Simulation summary

[r²SCAN+U shifted to the HSE06 gap] TlBe2MoF8 (space group R-3): optical absorption edge at 1 μm⁻¹ (direct transitions only) = 5.43 eV, calculated offset of the absorption onset above the band gap = 0.82 eV, optical absorption edge at 10 μm⁻¹ (direct transitions only) = 6.43 eV, absorption coefficient at 589 nm from direct transitions = 0.00 per μm, ideal PCE at 0.5 μm absorber thickness (direct transitions only) = 0.0 %
[r²SCAN+rVV10 shifted to the HSE06 gap] (C6H8N2)(C6Br2F4) (space group P-1): optical absorption edge at 1 μm⁻¹ (direct transitions only) = 4.45 eV, calculated offset of the absorption onset above the band gap = 0.25 eV, optical absorption edge at 10 μm⁻¹ (direct transitions only) = 5.12 eV, absorption coefficient at 589 nm from direct transitions = 0.00 per μm, ideal PCE at 0.5 μm absorber thickness (direct transitions only) = 0.0 %